Calculated properties

1. Au3Ge2Sn2 in C2/m, No. 12: AM05 near-Fermi-level density of states (DOS, window half-width ≈ 0.2 eV) 0.336 states/eV per atom
2. Ba4Ca2Sr3 in C2/m, No. 12: vdW-DF3-opt2 near-Fermi-level density of states (DOS, window half-width ≈ 0.2 eV) 1.446 states/eV per atom
3. BaCuZn2 in R-3m, No. 166: r2SCAN+SOC near-Fermi-level density of states (DOS, window half-width ≈ 0.2 eV) 0.599 states/eV per atom, mean Fermi speed 5.367 10⁵ m/s
4. Au3Mg2SnSr3 in Amm2, No. 38, (010) facet, 13.5 Å film: vdW-DF2 near-Fermi-level density of states (DOS, window half-width ≈ 0.2 eV) 0.622 states/eV per atom
5. CaNi4Si2 in I4/mcm, No. 140, (101) facet, 12.7 Å film: r2SCAN near-Fermi-level density of states (DOS, window half-width ≈ 0.2 eV) 0.550 states/eV per atom
6. Ta6WMo5 in Immm, (001) surface, 6.8 Å film: HSE06 near-Fermi-level density of states (DOS, window half-width ≈ 0.2 eV) 0.859 states/eV per atom
7. CoV in P63/mmc, (10-10) surface, 4.1 Å film: PBEsol near-Fermi-level density of states (DOS, window half-width ≈ 0.2 eV) 1.597 states/eV per atom, electron spin polarization in an energy window around EF 0.90 %, largest local spin magnetic moment μ_spin 0.218 μ_B
8. Al3GaLa in I4mm, No. 107: PBEsol near-Fermi-level density of states (DOS, window half-width ≈ 0.2 eV) 0.489 states/eV per atom, modulus of rigidity (Hill average) 33.76 GPa, modulus of elasticity (Hill average) 88.33 GPa, elastic stiffness coefficient c11 105.3 GPa, elastic stiffness coefficient c12 62.92 GPa, elastic stiffness coefficient c13 58.30 GPa
9. Pd3Rh2, (0001) thin film, about 11 Å thick ({111} on the underlying cubic axes), with Co for the outermost Rh: PBEsol+SOC near-Fermi-level density of states (DOS, window half-width ≈ 0.2 eV) 1.269 states/eV per atom, largest local spin magnetic moment μ_spin 2.004 μ_B, maximum on-site orbital magnetic moment (absolute value) 0.128 μ_B
10. Ca2Zn3Ge in Pmc21, (110) surface, 11.4 Å film: LDA near-Fermi-level density of states (DOS, window half-width ≈ 0.2 eV) 0.457 states/eV per atom
11. Heusler AlMnRh2, (110) facet, 8.4 Å film: PBEsol near-Fermi-level density of states (DOS, window half-width ≈ 0.2 eV) 0.845 states/eV per atom, electron spin polarization in an energy window around EF 50.59 %, largest local spin magnetic moment μ_spin 3.766 μ_B
12. CrP2Ru in Pmc21, No. 26, (010) facet, 12.2 Å film: HSE06 near-Fermi-level density of states (DOS, window half-width ≈ 0.2 eV) 0.403 states/eV per atom
13. TaMoNiAl in F-43m, (110) surface, 8.7 Å film: HSE06 near-Fermi-level density of states (DOS, window half-width ≈ 0.2 eV) 0.391 states/eV per atom
14. FeNZr3 in Cmcm, No. 63, (110) facet, 6.2 Å film: PBEsol near-Fermi-level density of states (DOS, window half-width ≈ 0.2 eV) 0.959 states/eV per atom
15. Ti2NbPt3 in Imma, (001) surface, 11.8 Å film: r2SCAN near-Fermi-level density of states (DOS, window half-width ≈ 0.2 eV) 0.814 states/eV per atom, electron spin polarization in an energy window around EF 12.31 %, largest local spin magnetic moment μ_spin 0.995 μ_B
16. Al4Cu in R-3m, No. 166, (10-11) facet, 12.1 Å film: r2SCAN+D3(BJ) near-Fermi-level density of states (DOS, window half-width ≈ 0.2 eV) 0.323 states/eV per atom